PBEsol predicts that Ta(Nb) in Nb2Cr3Si in No. 194 (25% Ta) has a density of states within about 0.4 eV of the Fermi energy of 0.590 states/eV per atom.
PBEsol gives a (10-10)-oriented TiCu2 surface in No. 194 (8.3 Å film) a vacuum work function of 4.06 eV.
PET-OMat-S (machine-learned potential) gives a neutral P interstitial in In4Al2NP5 in Pm (24-atom cell, from the pure elements) a ΔE_f of 1.81 eV.
OFR2 gives neutral La(i) in La5Ag2In in No. 140 (32-atom cell) a density of states within about 0.4 eV of the Fermi energy of 1.219 states/eV per atom.
r²SCAN predicts that vanadium substituting for Ti in ordered SrHf0.5Ti0.5O3 in No. 12 (1 in 4) has a total magnetic moment per cell of 1 Bohr magnetons and a maximum site-projected spin moment of 0.827 Bohr magnetons.
PBEsol predicts that La2NiTiO6 in P21/c has a total magnetic moment per atom of 0.20 μB per atom.
r2SCAN+SOC predicts that a (010)-oriented Ba3In2Ge2 surface in No. 71 (10.1 Å film) has a vacuum work function of 2.75 eV.
HSE06 gives 2H-SnS2 in P-3m1 a calculated widest gap in the density of states around E_F of 2.345 eV and a calculated HOMO-LUMO gap of 2.345 eV. In the lab, it shows a band gap of 2.3 eV (hexagonal).
PET-OMat-S (machine-learned potential) gives W(Cu) in stannite Cu2HgSnTe4 (1 in 8) a substitution energy E_sub of 3.06 eV.
r²SCAN gives a neutral Al vacancy (site 2 of 3) in InAl5P6 in C222 (24-atom cell) (remark: doubtful: the cell, or its vacuum, may be too small for this result) a mean radial displacement of the defect's first coordination shell (positive outward) of 0.380 angstrom and a largest displacement of a host atom of 0.857 angstrom.
LDA gives Na6Ca3Ge3Se2Br16 in No. 1 (middle pair) (remark: doubtful: it includes the strain energy of another functional's geometry) an E(pair) − E(isolated defects) of -1.353 eV.
PBEsol predicts that Li(Ti) in dititanium carbide in No. 141 (1 in 16) has a density of states within about 0.4 eV of the Fermi energy of 0.632 states/eV per atom.
MS-PBEl gives a (001)-cut slab of Ti2Co (about 10 Å thick ({100} on the underlying cubic axes), with Nb for the outermost Ti) (remark: doubtful) a vacuum work function of 4.22 eV.
r²SCAN gives neutral Nb(Sc) (site 2 of 2) in Sc3TaNb2C6 in No. 12 (36-atom cell, from the pure elements) a ΔE_f of -0.11 eV.
HISS gives a (100)-oriented LiRaAgAs2 surface in No. 119 (9.2 Å film) (remark: doubtful: it includes the strain energy of another functional's geometry) a surface energy of 0.75 J/m^2.
rVV10 gives a (110)-oriented B2 VRu surface in No. 221 (12.6 Å film) a density of states within about 0.2 eV of the Fermi energy of 1.385 states/eV per atom.
r2SCAN+SOC gives CuAgIn12Bi2 in I4/mmm a density of states within about 0.4 eV of the Fermi energy of 0.420 states/eV per atom.
WC predicts that a (010)-oriented La5AuSn2 surface in No. 55 (12.8 Å film) has a density of states within about 0.2 eV of the Fermi energy of 0.844 states/eV per atom.
PBEsol+DMFT predicts that HfTa3Mn2Au18 in No. 107 has a highest long-lived on-site d-electron moment in the paramagnetic (PM) phase of 3.846 Bohr magnetons and a largest unscreened (instantaneous) d-shell local moment of 3.900 Bohr magnetons.
SOGGA gives Nb(Al) in A15 V3Al (12.5% Nb) a density of states within about 0.4 eV of the Fermi energy of 1.375 states/eV per atom.
r2SCAN+D3(BJ) predicts that As(Se) (site 4 of 4) in NbMoS2Se2 in No. 6 (1 in 8) has a lattice parameter along the a axis of 5.729 angstrom, a lattice parameter b of 3.292 angstrom, a c lattice constant of 12.67 angstrom, an average of the 3 shortest interatomic distances from the doping site of 2.617 angstrom and a relative variation of the volume per atom of -0.469 %.
PBEsol predicts that a freestanding sheet of ordered GeS1.5Te0.5 has a calculated band gap of 0.00 eV.
PBEsol gives LaPt3Al2 in No. 63 a formation energy per atom of -1.04 eV per atom.
PBEsol gives Fe3Co2Ni3 in No. 99 a bulk modulus B_0 of 207 GPa.